revPBE+D3(BJ) predicts that Cd₈Zn₄Se₅S₃Te₄ [P1] (remark: doubtful: it includes the strain energy of another functional's geometry) has a ΔE_mix vs. Cm Cd₂ZnSe₂Te and Cm Cd₂ZnS₂Te of -2.624 meV per atom.